With RPBE, we obtain for Ta diffusion along the coincidence interface of Ru(0001) with Ta-terminated WC-type TaN(0001) (16:13 coincidence cell, rotation angle 13.9°, TaN strained by 2.2% and 2.2%) (remark: the same calculation in r2SCAN missed its lab check; an idealized interface; metastable, as the host can rebuild around the defect) a migration barrier of the pair of substitutional Ta and a vacancy on Ru sites (along [2-1-10]) of 2.35 eV and a migration barrier of the pair of substitutional Ta and a vacancy on Ru sites (along [01-10]) of 2.35 eV.